Calculated properties

H-passivated Si(100)-2×1 surface made up of H–Si–Si–H dimers, band of the Hf-N stretch of N bonded to two C and Hf (mixed with the rock of CH3 bonded to N; 2 modes per cell) at the reacting site after the step Si-H* + HfCp(NMe2)3 → Si-Hf(C5H5)(NMe2)2* + HNMe2, 1.2 nm² cell; rev-vdW-DF2 (remark: not checked against measurements; the product may have lower forms); IIR per cell (E ⊥ surface) 0.7 km/mol
β-Si3N4(0001) with 6.0 NH2/nm² and 6.0 NH/nm², band of the Mo-C stretch of C bonded to Mo and O (the lower in wavenumber of 2 such; one mode per cell) at the reacting site after the step Mo(CO)6 → Mo(CO)5* + CO, 1.5 nm² cell; DFT-PBEsol (remark: not checked against measurements; the product may have lower forms); IIR per cell (E ⊥ surface) 1.1 km/mol
hydroxylated α-Al2O3(0001), with 15.3 bridging OH per nm², band of the bend of OH bonded to two Al and Hf (mixed with the bend of OH bonded to two Al; the highest in wavenumber of 3 such; one mode per cell) at the reacting site after the step O-H* + O-HfCl3* → (O)2HfCl2* + HCl (earlier: HfCl4 binds at O-H and loses Cl as HCl), 1.4 nm² cell; rev-vdW-DF2 (remark: not checked against measurements; the product may have lower forms); IIR per cell (E ⊥ surface) 150 km/mol
H-passivated Ge(100)-2×1 surface made up of H–Ge–Ge–H dimers, band of the torsion of CH3 bonded to N (mixed with the skeletal bend at Hf bonded to Ge and three N; 3 modes per cell) at the reacting site after the step Ge-H* + Hf(NMe2)4 → Ge-Hf(NMe2)3* + HNMe2, 1.3 nm² cell; DFT-PBEsol (remark: not checked against measurements; the product may have lower forms; rough, from few k-points); infrared intensity per cell, sum of the two in-plane polarizations 18 km/mol
α-cristobalite SiO2(101) with 4.9 NH2 per nm², band of the Si-N stretch of NH2 bonded to Si (mixed with the motion of the slab's own bonds; one mode per cell) at the reacting site after the step N-H* + Hf(NEtMe)4 → N-Hf(NEtMe)3* + HNEtMe, 1.6 nm² cell; rev-vdW-DF2 (remark: not checked against measurements; one of several forms of this termination; the product may have lower forms); IIR per cell (E ⊥ surface) 5.2 km/mol
bare AlN(10-10), band of the Mo-N stretch of N bonded to two Al and Mo (one mode per cell) at the reacting site after the step MoO2Cl2 → MoO2Cl* + Cl*, 0.9 nm² cell; rev-vdW-DF2 (remark: not checked against measurements; the product may have lower forms); IIR per cell (E ⊥ surface) 150 km/mol
OH-covered monoclinic HfO2(-111) (2.3 terminal OH nm⁻², 2.3 bridging OH nm⁻²), band of the bend of OH bonded to two Hf (the higher in wavenumber of 2 such; one mode per cell) at the reacting site before the step O-H* + SiMe2(NMe2)2 → O-SiMe2(NMe2)* + HNMe2, 1.3 nm² cell; r2SCAN+rVV10 (remark: not checked against measurements); IIR per cell (E ⊥ surface) 0.4 km/mol
Ru(0001) (clean), band of the Ru-B stretch of B bonded to two Cl and three Ru (mixed with the skeletal bend at B bonded to two Cl and three Ru; one mode per cell) at the reacting site after the step BCl3 → BCl2* + Cl*, 1.0 nm² cell; rev-vdW-DF2 (remark: not checked against measurements; the product may have lower forms); IIR per cell (E ⊥ surface) 1.7 km/mol
hydroxylated bixbyite-type In2O3(111) (3.4 bridging OH nm⁻²), band of the bend of OH bonded to three In (the lower in wavenumber of 2 such; 3 modes per cell), 1.8 nm² cell; DFT-PBEsol (remark: not checked against measurements); IIR per cell (E ⊥ surface) 5.1 km/mol
Mo(110) (clean), band of the antisymmetric Mo-N stretch of NH2 bonded to two Mo (one mode per cell) at the reacting site after the step NH3 → NH2* + H* (NH3 dissociates at a bond to H), 1.1 nm² cell; r2SCAN+rVV10 (remark: not checked against measurements; the product may have lower forms); IIR per cell (E ⊥ surface) 0.0 km/mol
clean AlAs(110), band of the umbrella of CH3 bonded to C (3 modes per cell) at the reacting site after the step AsH2C(CH3)3(g) → AsHC(CH3)3* + H* (at two bonded surface atoms (bare Al and bare As)), 1.4 nm² cell; DFT-PBEsol (remark: not checked against measurements; the product may have lower forms; rough, from few k-points); infrared intensity per cell, sum of the two in-plane polarizations 21 km/mol